1. alpha-GeSe (Pnma), temperature: 900, bands: hse06, doping: 20: Boltzmann transport with scattering in proportion to the density of states (r2SCAN's bands fitted to HSE06's, with spin-orbit coupling) Seebeck coefficient with 10²⁰ electrons per cm³ at 900 K, with scattering in proportion to the density of states -253 μV/K, Seebeck coefficient with 10²⁰ holes per cm³ at 900 K, with scattering in proportion to the density of states 220 μV/K
2. orthorhombic germanium(II) telluride (Pnma), temperature: 900, bands: hse06, doping: 20: Boltzmann transport with scattering in proportion to the density of states (r2SCAN's bands fitted to HSE06's, with spin-orbit coupling) Seebeck coefficient with 10²⁰ electrons per cm³ at 900 K, with scattering in proportion to the density of states -132 μV/K, Seebeck coefficient with 10²⁰ holes per cm³ at 900 K, with scattering in proportion to the density of states 142 μV/K
3. orthorhombic Mg1 Te3 Zn2 (Imm2), temperature: 900, bands: hse06, doping: 20: Boltzmann transport with scattering in proportion to the density of states (r2SCAN's bands fitted to HSE06's, with spin-orbit coupling) Seebeck coefficient with 10²⁰ electrons per cm³ at 900 K, with scattering in proportion to the density of states -4 μV/K, Seebeck coefficient with 10²⁰ holes per cm³ at 900 K, with scattering in proportion to the density of states 183 μV/K